| Crystal | Space group | Theory | Result |
|---|---|---|---|
| BiS2 | P21, #4 | r2SCAN+rVV10 | exfoliation energy 43.0 meV/Å^2; energy cost per atom of exfoliating a layer 203 meV/atom; ionisation energy of the monolayer 4.86 eV |
| CuTiPS5 | P-1, #2 | r2SCAN+rVV10 | exfoliation energy 15.6 meV/Å^2; energy cost per atom of exfoliating a layer 50 meV/atom; ionisation energy of the monolayer 6.01 eV; monolayer electron affinity 5.24 eV; geometric thickness of one layer (without vdW radii) 5.49 Å |
| MgGeF4 | C2, #5 | r2SCAN+rVV10 | exfoliation energy 20.3 meV/Å^2; energy cost per atom of exfoliating a layer 44 meV/atom; ionisation energy of the monolayer 7.35 eV; monolayer electron affinity 1.42 eV; geometric thickness of one layer (without vdW radii) 4.81 Å |
| Ca3HgCl8 | R-3m, #166 | r2SCAN+rVV10 | exfoliation energy 10.8 meV/Å^2; energy cost per atom of exfoliating a layer 51 meV/atom; ionisation energy of the monolayer 8.08 eV |
| Ni2RhTe6 | P-31m, #162 | r2SCAN+rVV10 | exfoliation energy 34.3 meV/Å^2; energy cost per atom of exfoliating a layer 150 meV/atom; interlayer binding energy for an energetically more favourable stacking 34.8 meV/Å^2; monolayer density of states at the Fermi level 0.18 per eV per atom; monolayer work function 4.94 eV |
| Pd5SnTe2 | I4/mmm, #139 | r2SCAN+rVV10 | exfoliation energy 34.5 meV/Å^2; energy cost per atom of exfoliating a layer 69 meV/atom; monolayer density of states at the Fermi level 0.41 per eV per atom; monolayer work function 4.52 eV; geometric thickness of one layer (without vdW radii) 7.34 Å |
| GaGeSe | R-3m, #166 | r2SCAN+rVV10 | exfoliation energy 15.9 meV/Å^2; energy cost per atom of exfoliating a layer 34 meV/atom; ionisation energy of the monolayer 5.15 eV; monolayer electron affinity 4.14 eV; geometric thickness of one layer (without vdW radii) 7.91 Å |
| Tl2SnTeO6 | P-31c, #163 | r2SCAN+rVV10 | exfoliation energy 17.4 meV/Å^2; energy cost per atom of exfoliating a layer 43 meV/atom; ionisation energy of the monolayer 5.94 eV |
| Al2P4S13 | P-1, #2 | r2SCAN+rVV10 | exfoliation energy 11.7 meV/Å^2; energy cost per atom of exfoliating a layer 47 meV/atom; ionisation energy of the monolayer 6.49 eV; monolayer electron affinity 3.74 eV |
| VTe2 | R-3m, #166 | r2SCAN+rVV10 | exfoliation energy 21.2 meV/Å^2; energy cost per atom of exfoliating a layer 80 meV/atom; interlayer binding energy for an energetically more favourable stacking 21.6 meV/Å^2 |
| Ni2ZrTe3 | P21/m, #11 | r2SCAN+rVV10 | exfoliation energy 22.2 meV/Å^2; energy cost per atom of exfoliating a layer 79 meV/atom; monolayer density of states at the Fermi level 0.45 per eV per atom; monolayer work function 4.91 eV; M_tot (monolayer) 1.14 μB per formula unit |
| AgAsSe3F6 | C2/m | r2SCAN+rVV10 | exfoliation energy 25.2 meV/Å^2; energy cost per atom of exfoliating a layer 55 meV/atom; ionisation energy of the monolayer 7.28 eV; monolayer electron affinity 5.45 eV |
| CoPtS4 | C2/m | r2SCAN+rVV10 | exfoliation energy 45.8 meV/Å^2; energy cost per atom of exfoliating a layer 157 meV/atom; interlayer binding energy for an energetically more favourable stacking 46.7 meV/Å^2; monolayer density of states at the Fermi level 0.78 per eV per atom |
| YTe2S | Cmcm, #63 | r2SCAN+rVV10 | exfoliation energy 25.3 meV/Å^2; energy cost per atom of exfoliating a layer 56 meV/atom; monolayer density of states at the Fermi level 0.15 per eV per atom; monolayer work function 4.65 eV; geometric thickness of one layer (without vdW radii) 8.44 Å |
| CuAuTe | C2/m, #12 | r2SCAN+rVV10 | exfoliation energy 25.4 meV/Å^2; energy cost per atom of exfoliating a layer 71 meV/atom; monolayer density of states at the Fermi level 0.24 per eV per atom; monolayer work function 4.58 eV; geometric thickness of one layer (without vdW radii) 4.92 Å |
| Bi3SbTe6 | P21/m | r2SCAN+rVV10 | exfoliation energy 38.5 meV/Å^2; energy cost per atom of exfoliating a layer 111 meV/atom; exfoliation energy E_exf with the layer frozen at its bulk geometry 47.4 meV/Å^2 |
| YPSe3S | P-1, #2 | r2SCAN+rVV10 | exfoliation energy 14.8 meV/Å^2; energy cost per atom of exfoliating a layer 54 meV/atom; ionisation energy of the monolayer 6.30 eV; monolayer electron affinity 4.36 eV |
| MnVTe4 | P2/m, #10 | r2SCAN+rVV10 | exfoliation energy 22.4 meV/Å^2; energy cost per atom of exfoliating a layer 92 meV/atom; interlayer binding energy for an energetically more favourable stacking 23.8 meV/Å^2; monolayer density of states at the Fermi level 0.30 per eV per atom; monolayer work function 5.10 eV |
| AgI | P4/nmm | r2SCAN+rVV10 | exfoliation energy 15.3 meV/Å^2; energy cost per atom of exfoliating a layer 74 meV/atom; ionisation energy of the monolayer 5.95 eV; monolayer electron affinity 3.45 eV |
| CmHCl2 | R3m | r2SCAN+rVV10 | exfoliation energy 13.1 meV/Å^2; energy cost per atom of exfoliating a layer 42 meV/atom; ionisation energy of the monolayer 7.19 eV |
| ZnNi2Te3 | P21/m, #11 | r2SCAN+rVV10 | exfoliation energy 25.1 meV/Å^2; energy cost per atom of exfoliating a layer 80 meV/atom; monolayer density of states at the Fermi level 0.62 per eV per atom; monolayer work function 4.54 eV; geometric thickness of one layer (without vdW radii) 5.09 Å |
| ordered Zr0.5Ti0.5Se2 | P2/m, #10 | r2SCAN+rVV10 | exfoliation energy 20.2 meV/Å^2; energy cost per atom of exfoliating a layer 79 meV/atom; ionisation energy of the monolayer 5.63 eV; monolayer electron affinity 5.46 eV |
| La2MgRu | Cmcm, #63 | r2SCAN+rVV10 | exfoliation energy 103.9 meV/Å^2; energy cost per atom of exfoliating a layer 382 meV/atom; monolayer density of states at the Fermi level 0.63 per eV per atom; monolayer work function 3.59 eV; geometric thickness of one layer (without vdW radii) 7.69 Å |
| Mn2TiSe6 | C2/m, #12 | r2SCAN+rVV10 | exfoliation energy 19.3 meV/Å^2; energy cost per atom of exfoliating a layer 69 meV/atom; interlayer binding energy for an energetically more favourable stacking 20.5 meV/Å^2; ionisation energy of the monolayer 5.16 eV; monolayer electron affinity 5.10 eV |